According to HSE06-D3(BJ)//r2SCAN+rVV10, the reaction O-H* + SnI4 → O-SnI3* + HI (first ligand exchange) on hydroxylated monoclinic HfO2(-111), with 2.3 terminal OH and 2.3 bridging OH per nm² (1.31 nm² cell) (remark: not checked against measurements) has an adsorption energy before reaction (negative if bound) of -1.85 eV, a reaction energy (from the separated reactants to the separated products) of -0.56 eV, a reaction energy (from the separated reactants to the adsorbed products, before desorption) of -1.35 eV and a desorption energy of the gaseous product of 0.79 eV.

According to HSE06-D3(BJ)//r2SCAN+rVV10, the etch step (*O)3Si(CH3) + H2O(g) → (*O)2Si(CH3)(OH) + *OH (H2O breaking the Si-O back bond) on α-cristobalite SiO₂(101) surface with 4.9 single silanols/nm² (1.63 nm² supercell) (remark: r2SCAN+rVV10 missed its lab check on barriers) has an activation barrier (from the adsorbed state) of 2.23 eV.